crystal & space group & system & functional & remark & result & measured \\
\hline
monoclinic cesium fluorosulfite (CsSO$_{2}$F) & P2$_{1}$/m & - & r2SCAN+rVV10 & - & mean atomic volume 21.2 Å³/atom & - \\
rhombohedral Sr$_{3}$P$_{2}$O$_{8}$(0001) contacted by tetragonal WSi$_{2}$(110) & - & - & r2SCAN+rVV10 with HSE06 band edges & this method failed a lab check: a barrier's change between two metals on one substrate & n-SBH 4.03 eV; p-SBH 3.50 eV & - \\
orthorhombic Nb$_{2}$LiO$_{5}$ & Cmcm & - & r²SCAN & - & bulk modulus B$_{0}$ 133 GPa & - \\
Pm-3m LaZn(110) on Fm-3m CaF2(110) & - & - & r2SCAN+rVV10 & - & closest atomic contact across the interface 2.60 Å; interfacial dipole energy 2.45 eV & - \\
Sc(0001) deposited on rock salt-type NaF(110) & - & - & r2SCAN+rVV10 with HSE06 band edges & - & n-SBH 1.23 eV & - \\
Fm-3m Au(111) on I4/mmm Bi2O2Se(101), fit 2 & - & - & r2SCAN+rVV10 with HSE06 band edges & this method failed a lab check: a barrier's change between two metals on one substrate & n-SBH 0.232 eV; p-SBH 0.716 eV & - \\
junction between InP$_{0.25}$As$_{0.75}$ and Al$_{0.25}$In$_{0.75}$As grown on InAs(110) & - & - & HSE06 + spin-orbit coupling & - & conduction band offset of Al0.25In0.75As with respect to InP0.25As0.75 0.152 eV; valence band offset of InP0.25As0.75 with respect to Al0.25In0.75As 0.00277 eV; calculated band gap of InP0.25As0.75 0.442 eV; calculated band gap of Al0.25In0.75As 0.596 eV & - \\
orthorhombic Ca$_{2}$Si(100)/tetragonal MgTa$_{2}$O$_{6}$(100) stack & - & - & r2SCAN+rVV10 with HSE06 band edges & - & valence band offset of Ca$_{2}$Si with respect to MgTa$_{2}$O$_{6}$ 4.41 eV; conduction band offset of Ca$_{2}$Si with respect to MgTa$_{2}$O$_{6}$ 0.646 eV & - \\
tetragonal Zr$_{2}$Si(001) on a tetragonal Hf$_{2}$Si(001) substrate & - & - & r2SCAN+rVV10 & - & work of separation (WoS) 5.09 J m-2; closest atomic contact across the interface 2.58 Å; contact potential difference Φ(Zr$_{2}$Si) − Φ(Hf$_{2}$Si) 0.471 eV & - \\
CrB-type yttrium monosilicide & - & - & r²SCAN & - & enthalpy of formation -0.90 eV per atom & formation enthalpy = -135 kJ/mol (298 K) \\
rhombohedral CdMgO$_{2}$ & R$\bar{3}$m & - & r²SCAN & - & elastic shear modulus 77 GPa; Young's modulus E 198 GPa & - \\
trigonal Ag$_{2}$F(01$\bar{1}$1) on a tetragonal Bi$_{2}$O$_{2}$Se(101) substrate & - & - & r2SCAN+rVV10 & - & closest atomic contact across the interface 2.36 Å; interfacial dipole energy 0.888 eV & - \\
Pnma PtSi(101) on Pnma PbBr2(001) & - & - & r2SCAN+rVV10 & this method failed a lab check: work of separation & work of separation (WoS) 0.668 J m-2 & - \\
LaRu2Ge2 & I4/mmm & - & r²SCAN & - & density 8.58 g/cm3; E$_{hull}$ (compound itself excluded from the hull) -129 meV atom⁻¹; energy of cohesion 5.59 eV per atom; DOS(E$_{F}$) 0.38 per eV per atom & - \\
trigonal Ba$_{3}$MgNb$_{2}$O$_{9}$(01$\bar{1}$1)/trigonal MgAl$_{2}$C$_{2}$(0001) stack, coincidence cell 2 & - & - & r2SCAN+rVV10 with HSE06 band edges & - & valence band offset of Ba$_{3}$MgNb$_{2}$O$_{9}$ with respect to MgAl$_{2}$C$_{2}$ -3.03 eV; conduction band offset of Ba$_{3}$MgNb$_{2}$O$_{9}$ with respect to MgAl$_{2}$C$_{2}$ -1.30 eV & - \\
I4/mmm Mn2Au(110) on R-3c AlF3(0001) & - & - & r2SCAN+rVV10 & this method failed a lab check: work of separation & work of separation (WoS) 0.922 J m-2 & - \\
tetragonal MoO$_{2}$(100) on a cubic CoSi$_{2}$(110) substrate, coincidence cell 2 & - & - & r2SCAN+rVV10 & - & work of separation (WoS) 1.93 J m-2; closest atomic contact across the interface 1.68 Å; contact potential difference Φ(MoO$_{2}$) − Φ(CoSi$_{2}$) 1.31 eV & - \\
Bi(0001) deposited on B-type pentoxide-type Ta$_{2}$O$_{5}$(100) & - & - & r2SCAN+rVV10 & this method failed a lab check: a work of adhesion's change between two substrates & interfacial cleavage energy 0.330 J m-2; work of adhesion W$_{ad}$ (at most 2γ_metal) 0.331 J m-2; contact angle (CA) 86.4 ° & - \\
1L-W$_{0.25}$Mo$_{0.75}$Te$_{2}$/1L-WTe$_{2}$ & - & - & r2SCAN+rVV10 with HSE06 band edges & this method failed a lab check: barrier for holes & valence band offset of WTe2 with respect to W0.25Mo0.75Te2 0.240 eV & - \\
Ia-3 Sc2O3(100) on Fm-3m PbS(100) & - & - & r2SCAN+rVV10 with HSE06 band edges & - & valence band offset of Sc$_{2}$O$_{3}$ with respect to PbS -2.68 eV; conduction band offset of Sc$_{2}$O$_{3}$ with respect to PbS 2.56 eV & - \\
CaNi4O8 & R-3m & (0001) surface & r2SCAN+U & - & surface energy 0.95 J m-2 & - \\
cubic BaO(100) on a tetragonal Sr$_{2}$ZnN$_{2}$(001) substrate & - & - & r2SCAN+rVV10 & - & work of separation (WoS) 1.45 J m-2; closest atomic contact across the interface 2.51 Å; interfacial dipole energy 0.123 eV & - \\
P-6m2 ZrTe(11-20) on R-3m Sb2Te3(0001) & - & - & r2SCAN+rVV10 & this method failed a lab check: work of separation & work of separation (WoS) 0.954 J m-2 & - \\
orthorhombic Cr$_{3}$C(010) on a monoclinic Lu$_{2}$SiO$_{5}$(20$\bar{1}$) substrate & - & - & r2SCAN+rVV10 & - & closest atomic contact across the interface 1.82 Å; interfacial dipole energy 1.71 eV & - \\